First-principles data

At the PW6B95-D3(BJ)//ωB97X-D3(BJ) level, the gas-phase ligand exchange WCl6 + GeH4 → WHCl5 + GeH3Cl (remark: not checked against measurements) shows a ΔHr(T = 298 K) of 20.6 kJ/mol.

At the PW6B95-D3(BJ)//ωB97X-D3(BJ) level, the gas-phase oxidative addition NbHCp2 + HCl → NbH2Cp2Cl (remark: the same calculation in ωB97M-V missed its lab check on transition metals' reaction enthalpies; the path may end in a higher isomer of the product) shows a ΔHr(T = 298 K) of -161.5 kJ/mol.

At the PBE0-D3(BJ)//ωB97X-D3(BJ) level, the gas-phase reaction MoH2Cp2 + cyclo[CH2SiH2CH2SiH2] → MoH(CH2SiH2CH2SiH3)Cp2 (second reactant: a molecular model of a carbosilane ring of two Si; surface modeled: a low-k organosilicate) (remark: not checked against measurements) shows a ΔHr(T = 298 K) of -18.4 kJ/mol.

According to PBE0-D3(BJ)//ωB97X-D3(BJ), the gas-phase ligand exchange Ti(N(CH3)2)3Cp + Si2H6 → TiH(N(CH3)2)2Cp + CH3N(CH3)SiH2SiH3 (remark: not checked against measurements) has a ΔHr(T = 298 K) of 35.0 kJ/mol.

According to CCSD(T)//ωB97X-D3(BJ), the ligand redistribution between SiH₂Cl₂ and SiH₄ in the gas phase, giving 2 SiH₃Cl (remark: not checked against measurements) has a ΔHr(T = 298 K) of 7.3 kJ/mol.

According to r2SCAN-D4//ωB97X-D3(BJ), the protonolysis reaction BHCl₂(g) + H₂(g) → BH₂Cl(g) + HCl(g) has a ΔHr(T = 298 K) of 86.2 kJ/mol.

At the CCSD(T)//ωB97X-D3(BJ) level, the homogeneous gas reaction MoBr₄ + SiCl₃ → MoBr₃ + SiBrCl₃ (abstraction route) (remark: the same calculation in ωB97M-V missed its lab check on transition metals' reaction enthalpies) shows a ΔHr(T = 298 K) of -111.5 kJ/mol.

According to r2SCAN-D4//ωB97X-D3(BJ), the gas-phase ligand exchange Nb((CH3)3CN)(N(CH3)2)3 + Zn(C2H5)2 → Nb((CH3)3CN)(N(CH3)2)2(C2H5) + Zn(N(CH3)2)(C2H5) (remark: not checked against measurements) has a ΔHr(T = 298 K) of 61.4 kJ/mol.

According to ωB97M-V//ωB97X-D3(BJ), the gas-phase protolysis BI(CH3)2 + HI → BI2CH3 + CH4 has a ΔHr(T = 298 K) of -44.9 kJ/mol, a Gibbs free energy change for the reaction at 100 °C and 1 bar of -42.0 kJ/mol, a Gibbs free energy change for the reaction at 200 °C and 1 bar of -41.1 kJ/mol, a Gibbs free energy change for the reaction at 300 °C and 1 bar of -40.0 kJ/mol and a Gibbs free energy change for the reaction at 400 °C and 1 bar of -38.7 kJ/mol.

According to PBE0-D3(BJ)//ωB97X-D3(BJ), the gas-phase ligand exchange Ru(C2H5)Cp(CO)2 + SiH2I2 → RuCpI(CO)2 + SiH2ICH2CH3 (remark: not checked against measurements) has a ΔHr(T = 298 K) of -71.3 kJ/mol.

At the PW6B95-D3(BJ)//ωB97X-D3(BJ) level, the gas-phase oxidative addition Ir(C2H4)Cp + HBr → IrH(C2H4)CpBr (remark: the same calculation in ωB97M-V missed its lab check on transition metals' reaction enthalpies) shows a ΔHr(T = 298 K) of -203.5 kJ/mol.

According to r2SCAN-D4//ωB97X-D3(BJ), the gas-phase oxidative addition CoH(PF3)3 + SiH2Cl2 → CoH(SiH2Cl)Cl(PF3)3 (remark: the same calculation in ωB97M-V missed its lab check on transition metals' reaction enthalpies; an atom bridges the metal and another atom in the product) has a ΔHr(T = 298 K) of -60.6 kJ/mol.

At the PBE0-D3(BJ)//ωB97X-D3(BJ) level, the gas-phase protolysis Sc(MeCp)3 + HCOOH → Sc(HCOO)(MeCp)2 + MeCpH (MeCpH: 1-methylcyclopentadiene) (remark: the same calculation in ωB97M-V missed its lab check on transition metals' reaction enthalpies) shows a ΔHr(T = 298 K) of -128.6 kJ/mol.

At the CCSD(T)//ωB97X-D3(BJ) level, the gas-phase protolysis InF3 + CH3SH → In(CH3S)F2 + HF shows a ΔHr(T = 298 K) of -49.3 kJ/mol.

According to PW6B95-D3(BJ)//ωB97X-D3(BJ), the gas-phase oxidative addition Mo(CO)5 + GeH4 → MoH(GeH3)(CO)5 (remark: the same calculation in ωB97M-V missed its lab check on transition metals' reaction enthalpies; a species has a lower, rearranged form) has a ΔHr(T = 298 K) of -28.2 kJ/mol.

At the PBE0-D3(BJ)//ωB97X-D3(BJ) level, the gas-phase protolysis Si(CH3)(NH2)3 + NH3 → Si(NH2)4 + CH4 shows a ΔHr(T = 298 K) of -68.9 kJ/mol.

According to ωB97M-V//ωB97X-D3(BJ), the gas-phase silylation Cu(dmap)2 + Si2H6 → Cu(SiH3)(dmap) + SiH3OCH(CH2N(CH3)2)(CH3) (dmap: 1-dimethylamino-2-propoxide) (remark: not checked against measurements) has a ΔHr(T = 298 K) of 17.8 kJ/mol, a Gibbs free energy change for the reaction at 100 °C and 1 bar of 0.7 kJ/mol, a Gibbs free energy change for the reaction at 200 °C and 1 bar of -3.8 kJ/mol, a Gibbs free energy change for the reaction at 300 °C and 1 bar of -8.2 kJ/mol and a Gibbs free energy change for the reaction at 400 °C and 1 bar of -12.5 kJ/mol.

At the r2SCAN-D4//ωB97X-D3(BJ) level, the reaction of RhCl₃ with Si₂Cl₆ to form Rh(SiCl₃)Cl₂ and SiCl₄ in the gas phase (remark: not checked against measurements; a ground state's spin is unsure) shows a ΔHr(T = 298 K) of -165.1 kJ/mol.

According to PW6B95-D3(BJ)//ωB97X-D3(BJ), the gas-phase ligand-exchange reaction WOF₄ + SiH(CH₃)₃ → WH(O)F₃ + SiF(CH₃)₃ (remark: not checked against measurements) has a ΔHr(T = 298 K) of -20.7 kJ/mol.

At the CCSD(T)//ωB97X-D3(BJ) level, the gas-phase ligand-exchange reaction HfH₃I + BH₃ → HfH₄ + BH₂I (remark: not checked against measurements) shows a ΔHr(T = 298 K) of 134.0 kJ/mol.

According to PW6B95-D3(BJ)//ωB97X-D3(BJ), the protonolysis reaction Al(NH₂)F₂(g) + NH₃(g) → Al(NH₂)₂F(g) + HF(g) has a ΔHr(T = 298 K) of 92.2 kJ/mol.

According to CCSD(T)//ωB97X-D3(BJ), the protonolysis reaction IrCl₃(g) + N₂H₄(g) → Ir(NH₂NH)Cl₂(g) + HCl(g) (remark: the same calculation in ωB97M-V missed its lab check on transition metals' reaction enthalpies; strong spin-orbit coupling is left out) has a ΔHr(T = 298 K) of -89.8 kJ/mol.

At the CCSD(T)//PBE0-D3(BJ) level, the gas-phase reaction IrBr3 + H2 → IrHBr2 + HBr (remark: not checked against measurements; a ground state's spin is unsure; the program warned about an electronic state) shows a 298 K reaction enthalpy of -8.0 kJ/mol.

According to ωB97M-V//ωB97X-D3(BJ), the protonolysis reaction ReF₆(g) + H₂O₂(g) → Re(OOH)F₅(g) + HF(g) (remark: this method missed its lab check on transition metals' reaction enthalpies; strong spin-orbit coupling is left out) has a ΔHr(T = 298 K) of -18.2 kJ/mol, a Gibbs free energy change for the reaction at 100 °C and 1 bar of -13.9 kJ/mol, a Gibbs free energy change for the reaction at 200 °C and 1 bar of -12.7 kJ/mol, a Gibbs free energy change for the reaction at 300 °C and 1 bar of -11.6 kJ/mol and a Gibbs free energy change for the reaction at 400 °C and 1 bar of -10.6 kJ/mol.

At the PBE0-D3(BJ)//ωB97X-D3(BJ) level, the gas-phase ligand-exchange reaction WO₂Cl₂ + AlH(CH₃)₂ → WH(O)₂Cl + Al(CH₃)₂Cl (remark: not checked against measurements) shows a ΔHr(T = 298 K) of -42.0 kJ/mol.

According to CCSD(T)//ωB97X-D3(BJ), the gas-phase ligand exchange WOCl4 + In(CH3)3 → WO(CH3)Cl3 + In(CH3)2Cl (remark: not checked against measurements) has a ΔHr(T = 298 K) of -61.4 kJ/mol.

At the rev-vdW-DF2//PBE0-D3(BJ) level, the gas-phase reaction CHCCHCCO → CHCCCCO + H shows a ΔHr(T = 298 K) of 320.3 kJ/mol.

At the ωB97M-V//ωB97X-D3(BJ) level, the protonolysis reaction Ta(CH₃O)Br₄(g) + CH₃OH(g) → Ta(CH₃O)₂Br₃(g) + HBr(g) (remark: this method missed its lab check on transition metals' reaction enthalpies) shows a ΔHr(T = 298 K) of -37.1 kJ/mol, a Gibbs free energy change for the reaction at 100 °C and 1 bar of -27.3 kJ/mol, a Gibbs free energy change for the reaction at 200 °C and 1 bar of -24.6 kJ/mol, a Gibbs free energy change for the reaction at 300 °C and 1 bar of -22.0 kJ/mol and a Gibbs free energy change for the reaction at 400 °C and 1 bar of -19.5 kJ/mol.

At the r2SCAN-D4//ωB97X-D3(BJ) level, the gas-phase abstraction Rh(EtCp)(chd) + CH3 → Rh(cyclo[C(CH2CH2)CHCHCHCH])(chd) + CH4 (chd: 1,3-cyclohexadiene) (remark: the same calculation in ωB97M-V missed its lab check on transition metals' reaction enthalpies) shows a ΔHr(T = 298 K) of -20.1 kJ/mol.

According to r2SCAN-D4//ωB97X-D3(BJ), the gas-phase ligand-exchange reaction Pt(CH₃)₂(CO)₂ + SiCl(CH₃)₃ → Pt(CH₃)Cl(CO)₂ + Si(CH₃)₄ (remark: not checked against measurements) has a ΔHr(T = 298 K) of 11.8 kJ/mol.

According to r2SCAN-D4//ωB97X-D3(BJ), the gas-phase protolysis SiH(N(CH3)2)3 + PH3 → CH3N(CH3)SiH(PH2)N(CH3)CH3 + HN(CH3)2 has a ΔHr(T = 298 K) of 48.6 kJ/mol.

According to r2SCAN-D4//ωB97X-D3(BJ), the gas-phase abstraction MoF5 + SiCl3 → MoF4 + SiCl3F (remark: the same calculation in ωB97M-V missed its lab check on transition metals' reaction enthalpies) has a ΔHr(T = 298 K) of -200.8 kJ/mol.